Simulation summary

Task: estimate the DFT (r2SCAN) result for In2PSb (space group I-42d).
Answer: a-axis length 6.236 angstrom, cell length c 12.38 angstrom, ρ 5.276 g/cm³, mean NN distance 2.639 angstrom and mean P–neighbor distance (4 nearest neighbors) 2.578 angstrom

Q: What does DFT (r2SCAN) give for P_S (next to 4 Cd) in ordered Mg₀.₂Cd₀.₈S₀.₄Se₀.₆ (space group No. 8) (1 out of 6)?
A: The a-axis length is 7.316 angstrom, the lattice constant b is 4.225 angstrom, the cell length c is 17.56 angstrom, the avg. dopant–NN distance (4 neighbors) is 2.507 angstrom and the relative change in volume per atom is -0.027 %.